Simulation summary

## the reaction C6H6* + O* → cyclo[CCHCHCHCHCH]* + OH* on Ir(100)
harmonic transition-state theory on rev-vdW-DF2 results
remark: this method missed its lab check on barriers
log10 of the forward rate coefficient in s⁻¹ per surface site at 200 °C, for unit coverages of the reactants: 1.5
log10 of the forward rate coefficient in s⁻¹ per surface site at 300 °C, for unit coverages of the reactants: 3.4
log10 of the forward rate coefficient in s⁻¹ per surface site at 400 °C, for unit coverages of the reactants: 4.7
log10(k_rev/s⁻¹) at 300 °C, per site at unit coverages: 9.0

## wurtzite ZnO with Ca on 25% of the cation sites, (0001) film at +2% biaxial strain, one quasi-random Zn36Ca12O48 cell
r²SCAN results
remark: the same calculation in HSE06 missed its lab check
calculated band gap E_g (counting any defect levels): 1.9 eV

## Si₂H₆* → 2 SiH₃* step on MoSi₂(112) (tetragonal, Si-terminated) at an Br precoverage of 6.5 atoms per nm², 1.24 nm² cell
rev-vdW-DF2 results
remark: not checked against measurements; the surface itself rearranges; the layer rearranges into a higher form than its reference, and a lower one may exist; the layer has a lower arrangement that the search missed
ΔE_r (each adsorbed species calculated separately): 0.12 eV

## amorphous In-Ga-Zn-O (In:Ga:Zn = 4:1:1), O atom (bonded to 3 In and 1 Zn; 3.84 Å from the defect) at interstitial H (charge -1; as a hydroxyl; nearest metals In at 2.6 Å, In at 2.7 Å, In at 2.7 Å, In at 2.7 Å and In at 2.7 Å)
r²SCAN results
remark: not checked against measurements; a learned potential made the glass; the structure isn't a minimum in HSE06; it may ionize in a larger cell; metals trap two of the electrons, and in HSE06 such forms are almost never as stable as charge +1; without the cell's charged background, about 0.2 eV higher per unit of positive charge; with the core hole its sign may differ
initial-state ΔBE(O 1s) vs. the O mean in the defect-free film: -0.21 eV
O 1s binding energy shift without final-state effects, relative to the same atom in the absence of the defect: -0.24 eV

## amorphous In-Ga-Zn oxide (In:Ga:Zn = 2:3:1), In atom (neighbours O at 2.09, 2.14, 2.15, 2.18, 2.41 and 2.48 Å; nearest metal Ga at 3.06 Å; 5.03 Å from the defect) at an O vacancy holding one H (charge 0; as H on metal; the missing O was bonded to 1 In, 1 Ga and 1 Zn; nearest metals Ga at 1.9 Å, Zn at 2.0 Å, In at 2.1 Å, In at 3.2 Å and In at 3.2 Å)
HSE06 on r2SCAN geometries results
remark: not checked against measurements; a learned potential made the glass; it may ionize in a larger cell; this method's Ga and In couplings were 30 to 70% too small in two measured radicals; the isotropic part lacks core polarization; this form is never the stable one in HSE06
Fermi contact term for ¹¹⁵In: 53.6 MHz
¹¹⁵In A-tensor principal value (smallest by absolute value): 53.0 MHz
¹¹⁵In hyperfine interaction along the principal axis of second-strongest coupling: 53.5 MHz
principal ¹¹⁵In hyperfine coupling constant of greatest magnitude: 54.2 MHz

## hydroxylated monoclinic HfO₂ (1̄11) facet with 2.3 terminal OH and 2.3 μ-OH groups per nm², F atom (bonded to S; 2.4 Å above the adsorbate-free surface's top heavy atom; one of 2 alike) of intact adsorbed SF4, coverage 0.76 per nm²
HSE06 ΔSCF on r2SCAN+rVV10 geometries results
remark: its lab check passed, but had no case like this; partly dissociated, with a bond stretched by over 18%; at best metastable, as a reacted form is lower
E_B(F 1s) (adsorbate-free surface E_vac = 0, calibrated to one experimental line): 693.01 eV

## H₃O⁺-mediated Ga–Sb bond hydrolysis in GaCl₂(H₂O)–SbH₂ (GaSb cluster model) in aqueous solution, 3 further explicit waters, etchant at 1 mol/L, hydrolysis
ωB97M-V/C-PCM//B3LYP-D4 results
remark: this method missed its lab check; includes the metal's uptake of water; the metal may hold too few waters
Gibbs free energy of the intermediate (bond intact, no new ligand other than water on the metal) relative to the separated reactants at 25 °C: 50.2 kJ/mol

## P_Si at the coincidence interface of tetragonal MoSi₂(110) with elemental Ti(0001), one solute atom per 0.71 nm², matched at 4:9 surface cells, rotated by 0.1°, Ti strained by 2.8% and 2.5%
RPBE results
remark: the same calculation in r2SCAN missed its lab check; an idealized interface, with no sites tried inside the Ti; a lower structure may exist; a lower, rearranged form isn't counted; the conductor would break within itself first
effect of solute on work of separation, per solute atom, Rice-Wang (positive = cohesion-enhancing, negative = embrittling), MoSi₂-side fracture surface carrying the solute: 0.35 eV

## the reaction Rh(hfac)(CO)2* → Rh(CO)2* + hfac* on Rh(211) precovered with 5.6 Al per nm², 1.78 nm² cell, hfac: hexafluoroacetylacetonate
r2SCAN+rVV10//rev-vdW-DF2 results
remark: the same calculation in rev-vdW-DF2 missed its lab check on clean surfaces' barriers; the slab's lower magnetic state isn't used; it binds differently on the clean surface; DFT didn't follow the whole path; the clean surface's value is doubtful
transition-state destabilisation relative to the clean surface, both energies referenced to the gas (positive = less stable): 0.00 eV

## an extra Na atom in amorphous Ti38B25N37, relaxed from the largest voids, mean over sites
RPBE on r2SCAN geometries results
remark: not checked against measurements; a learned potential made the glass
solution energy referenced to bulk Na: 0.65 eV

## m-zirconium(IV) oxide, silicon–vacancy defect pair (Si_Zr–V_O), charge -1, spin 1/2, on the O site with 3 Zr at a mean 2.09 Å, about C1 symmetry, nucleus: Zr with 6 O at 2.03 to 2.31 Å and 1 Si at 2.77 Å, 2.77 Å from the atom with the most spin
DD-PBE0 on HSE06 geometries results
remark: the isotropic part lacks core polarization
⁹¹Zr dipolar hyperfine term T (A∥ = a_iso + 2T): -9.99 MHz

## gaseous Pt(OH)(acac), name: (acetylacetonato)(hydroxo)platinum
ωB97X-D3(BJ) results
min. Pt-O distance (centre to ligand): 1.918 Å
longest center-to-ligand Pt–O distance: 2.018 Å
smallest angle between two Pt–O bonds at the same Pt atom: 92 deg
θ_max(O–Pt–O): 163 deg